Simulation summary

antipolar Pbca-HfO₂ with 9.38% of the host cations replaced by cerium, relaxed lattice parameters and positions (zero stress), one Hf₂₉Ce₃O₆₄ SQS, no configurational averaging
functional: r2SCAN+rVV10
mean net Bader charge of Ce: 2.41 e
mean net Bader charge of Hf: 2.73 e
mean net Bader charge of O: -1.35 e

m-phase ZrO₂ (P21/c) with a cerium content of 12.5% of all cations, relaxed lattice parameters and positions (zero stress), one Zr₂₈Ce₄O₆₄ SQS, no configurational averaging
functional: r2SCAN+rVV10
mean net Bader charge of Ce: 2.41 e
mean net Bader charge of Zr: 2.68 e
mean net Bader charge of O: -1.32 e

tetragonal (P42/nmc) Hf0.5Zr0.5O2 with Ce on 18.8% of the cation sites, stress-free, one quasi-random Hf13Zr13Ce6O64 cell
functional: r2SCAN+rVV10
remark: the tetragonal cell is distorted, and is tetragonal only on average
mean net Bader charge of Ce: 2.41 e
mean net Bader charge of Hf: 2.73 e
mean net Bader charge of Zr: 2.70 e
mean net Bader charge of O: -1.33 e

antipolar Pbca-ZrO₂ with 6.25% of the host cations replaced by cerium, on a (001) polar-phase template at 0% epitaxial strain, in its own energetically favored orientation, one Zr₃₀Ce₂O₆₄ quasirandom configuration
functional: r2SCAN+rVV10
mean net Bader charge of Ce: 2.41 e
mean net Bader charge of Zr: 2.69 e
mean net Bader charge of O: -1.34 e

m-phase ZrO₂ (P21/c) with a cerium content of 12.5% of all cations, on a (001) polar-phase template at 0% epitaxial strain, in its own energetically favored orientation, one Zr₂₈Ce₄O₆₄ quasirandom configuration
functional: r2SCAN+rVV10
mean net Bader charge of Ce: 2.41 e
mean net Bader charge of Zr: 2.68 e
mean net Bader charge of O: -1.32 e

polar orthorhombic HfO₂ with Ce substituting for 6.25% of the cations, on a (111) polar-phase template at -1% epitaxial strain, in its own energetically favored orientation, one Hf₃₀Ce₂O₆₄ quasirandom configuration
functional: r2SCAN+rVV10
mean net Bader charge of Ce: 2.41 e
mean net Bader charge of Hf: 2.73 e
mean net Bader charge of O: -1.35 e

tetragonal P42/nmc HfO₂ with Ce substituting 25% of the cations, relaxed lattice parameters and positions (zero stress), one Hf₂₄Ce₈O₆₄ SQS, no configurational averaging
functional: r2SCAN+rVV10
remark: the tetragonal cell is distorted, and is tetragonal only on average
mean net Bader charge of Ce: 2.42 e
mean net Bader charge of Hf: 2.73 e
mean net Bader charge of O: -1.33 e

m-phase Hf₀.₂₅Zr₀.₇₅O₂ (P21/c) with a cerium content of 6.25% of all cations, relaxed lattice parameters and positions (zero stress), one Zr₂₃Hf₇Ce₂O₆₄ SQS, no configurational averaging
functional: r2SCAN+rVV10
mean net Bader charge of Ce: 2.41 e
mean net Bader charge of Zr: 2.68 e
mean net Bader charge of Hf: 2.72 e
mean net Bader charge of O: -1.34 e